First-principles data

When Sr-site co-doped Ruddlesden-Popper Sr2TiO4 (1 La + 1 Na per 4-formula-unit cell) (lowest arrangement found, stress-free, space group Cm) is calculated with r²SCAN+rVV10 (remark: not checked against measurements), the effective coordination number of Na is 8.6, the maximum displacement of sodium atoms from their ideal sites is 0.07 angstrom, the mean distance between strontium and its coordinating neighbours is 2.652 angstrom, the smallest nearest-neighbor distance around Sr is 2.428 angstrom, the effective coordination number of Sr is 8.6 and the maximum displacement of strontium atoms from their ideal sites is 0.07 angstrom.